Calculations on the (10-11) surface of HfMn6Sn6 [P6/mmm] (4.1 Å film) with r2SCAN yield a N(E) within ~0.2 eV of EF of 0.613 states/eV per atom, a spin polarization near the Fermi level of -37.61 % and a maximum spin magnetic moment on a single atom of 4.175 μ_B.
Calculations on a sheet of PH4Br [P4/nmm] (1 layer) with HISS yield an electron affinity of 1.62 eV.
With HSE06, we obtain for a neutral missing Bi atom in SrBi₂Al₂O₇ [R32] (simulation box of 48 atoms) an average outward movement of the atoms coordinating the defect site of 0.282 Å and a maximum host-atom displacement Δr_max of 0.323 Å.
Calculations on a (100)-oriented film of Ti₂Al₃ (roughly 8 Å in thickness, a {110} face of the cubic parent, outermost aluminum substituted with magnesium) with HSE06 yield a N(E) within ~0.2 eV of EF of 0.654 states/eV per atom.
With vdW-DF3-opt1, we obtain for In₂HfSiO₇ [Cm] an effective mass of electrons of 0.40 mₑ.
Calculations on CsAu₂F₇ [C2/c] with PET-MAD-S 1.6 (machine-learned potential) yield an average volume per atom of 18.7 Å³/atom.
With MACE-MPA-0 (machine-learned potential), we obtain for Ca on the Mg site in orthorhombic MgSiN₂ (site fraction 1/8) a substitutional energy of 0.24 eV.
With r2SCAN, we obtain for a neutral interstitial N atom in Hf₃Rh₂NiGa₂Al [Cm] (simulation box of 27 atoms) a N(E) within ~0.4 eV of EF of 0.448 states/eV per atom.